Computed values

compound	symmetry	case	method	formation energy E$_f$ [eV]
Ti$_5$Si$_3$ (pentatitanium trisilicide)	I4/mcm, No. 140	neutral boron in an interstitial position (B$_{i}$), Si-rich limit, 32-atom supercell	DFT (PBEsol)	0.59
Ta$_4$Al$_2$CN	P$\bar{3}$m1, No. 164	neutral oxygen in an interstitial position (O$_{i}$), 32-atom host supercell, chemical potentials taken from the elemental phases	DFT (PBEsol)	-2.39
NiAuIn4	P4/mmm	neutral In-on-Au antisite, 24-atom cell, from the pure elements	r2SCAN+SOC	1.20
Nb$_3$Ge$_2$	P4/mbm, No. 127	neutral germanium-on-niobium antisite defect (Ge$_{Nb}$) (6-fold site), Ge-rich limit, 30-atom supercell	DFT (PBEsol)	1.54